Calculated properties

According to LDA, HfRuCoZn in F-43m has a formation energy of -0.3 eV per atom. At the r²SCAN+D3(BJ) level, CuCd<sub>2</sub>As<sub>2</sub>O<sub>8</sub> in P-1 shows a formation energy of -1.3 eV per atom. At the MS-PBEl level, ZrNbSi2 in P21/m shows a formation energy of -0.7 eV per atom. According to MACE-MPA-0 (machine-learned potential), ScCo2ZnGe2 in P-3m1 has a formation energy of -0.4 eV per atom. According to SCAN, Ca4TeSe3 in Pm-3m (remark: doubtful: it includes the strain energy of another functional's geometry) has a formation energy of -2.1 eV per atom. At the PBEsol level, RuAg in P4/mmm shows a formation energy of 0.7 eV per atom. At the SevenNet-0 (machine-learned potential) level, Sc<sub>4</sub>ZrO<sub>4</sub> in I4/m shows a formation energy of -2.6 eV per atom. At the PET-OMAD-S (machine-learned potential) level, Ba<sub>3</sub>SrGa<sub>4</sub>Si<sub>4</sub> in P-6m2 shows a formation energy of -0.5 eV per atom. According to r2SCAN, Mg3Zr2TiPd6 in Immm has a formation energy of -0.7 eV per atom. At the PBEsol level, HfNb2 in P-62m shows a formation energy of 0.3 eV per atom. According to r2SCAN, NbRh in P2/m has a formation energy of -0.4 eV per atom. According to HSE06, CuRh<sub>3</sub> in I4/mmm has a formation energy of 0.0 eV per atom.